Crystal & Space group & measured & Theory & Result \\
\hline
SnBaK2Te4 & I-42m, tetragonal & SnBaK2Te4 (cubic): density 4.745 g/cm³ (single crystal, calculated from X-ray cell) & r²SCAN+rVV10 & density 4.77 g/cm^3; E_compound − E_competing phases 2 meV per atom; cohesive energy 3.35 eV per atom \\
Bi2VLu & R-3m, rhombohedral & - & r²SCAN+rVV10 & enthalpy of formation -0.32 eV per atom \\
(111) GaBiO3 surface & C2/c, monoclinic & - & r²SCAN & ionization energy 5.48 eV \\
RuMnSb2 & P-3m1, trigonal & - & r²SCAN+rVV10 & density 8.35 g/cm^3; cohesive energy 4.17 eV per atom; Fermi-level density of states 0.365 per eV per atom \\
Ru2TiP3 & Pmn21, orthorhombic & - & r²SCAN+rVV10 & enthalpy of formation -0.84 eV per atom \\
Mn2MoO6 & Cm & - & r²SCAN+U & stabilization energy of the most stable spin configuration found, collinear or not, relative to the trial's own configuration 0.0 meV per magnetic atom; non-collinear energy gain ΔE at fixed cell and atomic positions 0.0 meV per magnetic atom; energy gain of noncollinear order over the lowest collinear state 0.0 meV per magnetic atom; noncoplanar energy gain ΔE vs. the lowest collinear or coplanar spin arrangement 0.0 meV per magnetic atom; ΔE = E(FM) − E(lowest order, noncollinear included) 0.0 meV per magnetic atom; magnetization allowing for noncollinear spins 0.77 T \\
bobierrite (Mg3(PO4)2·8H2O) & - & - & r²SCAN+rVV10 & G 26 GPa; modulus of elasticity in tension 68 GPa \\
(010) TiZrO4 surface & P2/c, monoclinic & - & r²SCAN & ionization energy 8.28 eV \\